{"formula": "low-cristobalite SiO₂(101) (single-silanol coverage: 4.9 nm⁻²)", "case": "band of the O-H stretch of weakly hydrogen-bonded OH bonded to Hf and Si (one mode per cell) at the reacting site after the step O-HfBr3* + H2S → O-HfBr2(SH)* + HBr (earlier: HfBr4 binds at O-H and loses Br as HBr), 1.6 nm² cell", "xc": "GGA-PBEsol", "remark": "the product may have lower forms", "avg. bond length (stretching bonds) [Å]": 0.993}
{"formula": "amorphous InGaZnO4 with 6.9 OH per nm²", "case": "band of the antisymmetric Ga-O stretch of O bonded to three Ga and Zn (mixed with the Zn-O stretch of O bonded to three Ga and Zn; one mode per cell) at the reacting site before the step O-GaMe2* + H2O → O-GaMe(OH)* + CH4 (earlier: GaMe3 binds at O-H and loses Me as CH4), 1.2 nm² cell", "xc": "rev-vdW-DF2", "remark": "one small patch, and a learned potential made the glass", "avg. bond length (stretching bonds) [Å]": 2.026}
{"formula": "hydroxylated monoclinic HfO2(001), with 7.6 bridging OH per nm²", "case": "band of the Hf-Cl stretch of Cl bonded to Hf (one mode per cell) at the reacting site after the step O-H* + O-HfCl3* → (O)2HfCl2* + HCl (earlier: HfCl4 binds at O-H and loses Cl as HCl; one surface proton had also moved), 1.1 nm² cell", "xc": "rev-vdW-DF2", "remark": "the product may have lower forms", "avg. bond length (stretching bonds) [Å]": 2.367}
{"formula": "clean Si(001)-(2×1) surface", "case": "band of the Ge-H stretch of GeH2 bonded to C and Si (the lower in wavenumber of 2 such; one mode per cell) at the reacting site after the step GeH3CH3(g) → GeH2CH3* + H* (at the two atoms of one dimer (bare Si and bare Si)), 2.4 nm² cell", "xc": "GGA-PBEsol", "remark": "the product may have lower forms", "avg. bond length (stretching bonds) [Å]": 1.544}